Computed values

| Compound | Case | Functional | Remark | Zn 1s XPS binding energy shift (initial-state approximation) referenced to the mean of all Zn sites in the defect-free film [eV] | Defect-induced initial-state shift in the Zn 1s binding energy of the same atom [eV] |
|---|---|---|---|---|---|
| amorphous In-Ga-Zn oxide (In:Ga:Zn = 2:1:1) | Zn atom (bonded to 4 O; 2.49 Å from the defect) at interstitial H (charge -1; as H on metal; nearest metals Ga at 1.9 Å, In at 2.0 Å, Zn at 2.5 Å, In at 3.0 Å and In at 3.1 Å) | r²SCAN | not checked against measurements; a learned potential made the glass; usually not the lowest form at this charge; without the cell's charged background, about 0.2 eV higher per unit of positive charge; with the core hole its sign may differ | 0.10 | -0.12 |
| amorphous In-Ga-Zn oxide (In:Ga:Zn = 1:3:6) | Zn atom (bonded to 3 O; to 4 O without the defect; 2.43 Å from the defect) at an O vacancy holding one H (charge +1; as H on metal; the missing O was bonded to 1 In and 2 Zn; nearest metals Zn at 1.9 Å, In at 2.1 Å, Zn at 2.4 Å, Zn at 3.0 Å and Zn at 3.0 Å) | r²SCAN | not checked against measurements; a learned potential made the glass; without the cell's charged background, about 0.2 eV higher per unit of positive charge; with the core hole its sign may differ | 1.13 | 1.20 |
| amorphous InGaZnO4 (cooled at 270 K/ps) | Zn atom (neighbours O at 1.92, 1.96 and 1.97 Å; H at 1.78 Å; nearest metal Ga at 2.97 Å; 1.78 Å from the defect) at an O vacancy holding one H (charge +1; as H on metal; the missing O was bonded to 2 In and 2 Zn; nearest metals Zn at 2.0 Å, Zn at 2.0 Å, In at 2.1 Å, Zn at 3.2 Å and Ga at 3.3 Å) | r²SCAN | not checked against measurements; a learned potential made the glass; includes a lasting rearrangement of the glass; without the cell's charged background, about 0.2 eV higher per unit of positive charge; with the core hole its sign may differ | 0.26 | 0.54 |
| amorphous In-Ga-Zn-O (In:Ga:Zn = 1:2:1) | Zn atom (bonded to 4 O; 3.75 Å from the defect) at an O vacancy holding one H (charge -1; as H on metal; the missing O was bonded to 1 In, 1 Ga and 1 Zn; nearest metals Ga at 1.7 Å, In at 2.1 Å, Zn at 2.5 Å, Ga at 2.9 Å and Ga at 3.1 Å) | r²SCAN | not checked against measurements; a learned potential made the glass; it may ionize in a larger cell; metals trap two of the electrons, and in HSE06 such forms are almost never as stable as charge +1; without the cell's charged background, about 0.2 eV higher per unit of positive charge; with the core hole its sign may differ | -0.15 | 0.05 |
| amorphous In-Ga-Zn-O (In:Ga:Zn = 1:1:4) | Zn atom (bonded to 4 O; 3.61 Å from the defect) at an O vacancy holding one H (charge -1; as H on metal; the missing O was bonded to 1 In and 3 Zn; nearest metals Zn at 1.6 Å, Zn at 1.8 Å, In at 2.0 Å, Zn at 2.1 Å and Zn at 3.5 Å) | r²SCAN | not checked against measurements; a learned potential made the glass; it may ionize in a larger cell; metals trap two of the electrons, and in HSE06 such forms are almost never as stable as charge +1; without the cell's charged background, about 0.2 eV higher per unit of positive charge; with the core hole its sign may differ | 0.40 | 0.11 |
| amorphous In-Ga-Zn-O (In:Ga:Zn = 5:1:6) | Zn atom (bonded to 4 O; 2.61 Å from the defect) at an O vacancy holding one H (charge +1; as H on metal; the missing O was bonded to 2 In and 2 Zn; nearest metals Zn at 2.2 Å, In at 2.2 Å, Zn at 2.6 Å, Zn at 2.6 Å and In at 2.7 Å) | r²SCAN | not checked against measurements; a learned potential made the glass; without the cell's charged background, about 0.2 eV higher per unit of positive charge; with the core hole its sign may differ | -0.12 | -0.01 |
| amorphous Ga-Zn-O with Ga:Zn = 1:1 | Zn atom (bonded to 4 O; 3.70 Å from the defect) at an O vacancy holding one H (charge +1; as H on metal; the missing O was bonded to 2 Ga and 1 Zn; nearest metals Zn at 1.9 Å, Ga at 2.1 Å, Ga at 2.2 Å, Ga at 3.2 Å and Zn at 3.2 Å) | r²SCAN | not checked against measurements; a learned potential made the glass; without the cell's charged background, about 0.2 eV higher per unit of positive charge; with the core hole its sign may differ | -0.02 | -0.14 |
| amorphous In-Zn-O with In:Zn = 1:3 | Zn atom (bonded to 4 O; 3.51 Å from the defect) at interstitial H (charge -1; as H on metal; nearest metals Zn at 1.7 Å, Zn at 1.7 Å, Zn at 2.5 Å, Zn at 2.7 Å and Zn at 2.8 Å) | r²SCAN | not checked against measurements; a learned potential made the glass; usually not the lowest form at this charge; without the cell's charged background, about 0.2 eV higher per unit of positive charge; with the core hole its sign may differ | -0.83 | -0.28 |
| amorphous In-Ga-Zn oxide (In:Ga:Zn = 2:1:3) | Zn atom (neighbours O at 1.91, 1.94, 2.00 and 2.03 Å; nearest metal Ga at 2.90 Å; 2.27 Å from the defect) at an O vacancy (charge +2; the missing O was bonded to 1 In and 2 Zn; nearest metals Zn at 2.2 Å, Zn at 2.3 Å, In at 2.4 Å, Zn at 3.1 Å and In at 3.1 Å) | r²SCAN | not checked against measurements; a learned potential made the glass; without the cell's charged background, about 0.2 eV higher per unit of positive charge; with the core hole its sign may differ | 0.16 | 0.70 |
| amorphous In-Zn-O with In:Zn = 1:1 | Zn atom (bonded to 4 O; 2.05 Å from the defect) at an O vacancy (charge +2; the missing O was bonded to 2 In and 2 Zn; nearest metals Zn at 2.1 Å, In at 2.3 Å, In at 2.5 Å, Zn at 3.0 Å and Zn at 3.1 Å) | r²SCAN | not checked against measurements; a learned potential made the glass; without the cell's charged background, about 0.2 eV higher per unit of positive charge; with the core hole its sign may differ | -0.16 | -0.06 |
| amorphous In-Ga-Zn-O (In:Ga:Zn = 1:1:2) | Zn atom (bonded to 4 O; 3.95 Å from the defect) at interstitial H (charge +1; as a hydroxyl; nearest metals Zn at 2.3 Å, In at 2.6 Å, In at 2.8 Å, Ga at 2.8 Å and Zn at 3.3 Å) | r²SCAN | not checked against measurements; a learned potential made the glass; without the cell's charged background, about 0.2 eV higher per unit of positive charge; with the core hole its sign may differ | -0.28 | 0.02 |
| amorphous In-Ga-Zn-O (In:Ga:Zn = 4:2:3) | Zn atom (bonded to 3 O and 1 H; to 4 O without the defect; 2.07 Å from the defect) at an O vacancy holding one H (charge +1; as H on metal; the missing O was bonded to 2 In and 1 Zn; nearest metals In at 2.0 Å, Zn at 2.1 Å, In at 2.1 Å, Ga at 3.5 Å and In at 3.5 Å) | r²SCAN | not checked against measurements; a learned potential made the glass; without the cell's charged background, about 0.2 eV higher per unit of positive charge; with the core hole its sign may differ | 0.61 | 1.01 |
| amorphous In-Ga-Zn oxide (In:Ga:Zn = 3:1:2) | Zn atom (bonded to 4 O; 3.21 Å from the defect) at an O vacancy (charge +2; the missing O was bonded to 3 In and 1 Ga; nearest metals Ga at 2.2 Å, In at 2.3 Å, In at 2.4 Å, In at 2.5 Å and Zn at 3.2 Å) | r²SCAN | not checked against measurements; a learned potential made the glass; without the cell's charged background, about 0.2 eV higher per unit of positive charge; with the core hole its sign may differ | 0.14 | 0.12 |
| amorphous In-Ga-Zn-O (In:Ga:Zn = 5:1:3) | Zn atom (bonded to 3 O; to 4 O without the defect; 2.54 Å from the defect) at an O vacancy (charge +2; the missing O was bonded to 1 Ga and 2 Zn; nearest metals Zn at 2.4 Å, Zn at 2.5 Å, Ga at 2.7 Å, In at 2.9 Å and Ga at 3.4 Å) | r²SCAN | not checked against measurements; a learned potential made the glass; without the cell's charged background, about 0.2 eV higher per unit of positive charge; with the core hole its sign may differ | 0.80 | 0.93 |
| amorphous Ga-Zn-O with Ga:Zn = 1:5 | Zn atom (bonded to 4 O; 3.70 Å from the defect) at an O vacancy holding two H (charge +2; as one H on metal and a hydroxyl; the missing O was bonded to 2 Ga and 1 Zn; nearest metals Ga at 1.4 Å, Zn at 1.9 Å, Ga at 2.3 Å, Zn at 3.6 Å and Zn at 3.6 Å) | r²SCAN | not checked against measurements; a learned potential made the glass; includes a lasting rearrangement of the glass; without the cell's charged background, about 0.2 eV higher per unit of positive charge; with the core hole its sign may differ | 0.46 | -0.14 |
| amorphous Ga-Zn-O with Ga:Zn = 5:1 | Zn atom (bonded to 4 O; 3.56 Å from the defect) at an O vacancy holding two H (charge +2; as one H on metal and a hydroxyl; the missing O was bonded to 3 Ga; nearest metals Ga at 1.8 Å, Ga at 1.9 Å, Ga at 2.2 Å, Ga at 3.4 Å and Ga at 3.7 Å) | r²SCAN | not checked against measurements; a learned potential made the glass; without the cell's charged background, about 0.2 eV higher per unit of positive charge; with the core hole its sign may differ | 0.23 | 0.37 |